Calculated properties

At the r²SCAN level, a vacancy of Hf next to interstitial Li in monoclinic HfO2 [P21/c] (charge -1) (remark: such values missed their lab check, which had only other elements; the frozen core may make Hf's shifts 10 to 20% too large) shows an initial-state Hf 4f ΔBE referenced to the defect-free host (1 atom, distance to defect center 3.2 Å, algebraic minimum over 2 nonequivalent sites at that distance) of -0.38 eV, an initial-state chemical shift of the hafnium 4f binding energy, referenced to the perfect lattice, for the atom with the higher value of 2 distinct kinds lying 3.2 Å from the centre of the defect of -0.14 eV, an initial-state Hf 4f ΔBE referenced to the defect-free host (1 atom, distance to defect center 3.5 Å, algebraic minimum over 2 nonequivalent sites at that distance) of -0.34 eV, an initial-state chemical shift of the hafnium 4f binding energy, referenced to the perfect lattice, for the atom with the higher value of 2 distinct kinds lying 3.5 Å from the centre of the defect of -0.27 eV, an initial-state chemical shift of the hafnium 4f binding energy for one atom 3.6 Å from the centre of the defect, referenced to the perfect lattice of -0.49 eV and an initial-state chemical shift of the hafnium 4f binding energy for one atom 3.7 Å from the centre of the defect, referenced to the perfect lattice of -0.09 eV.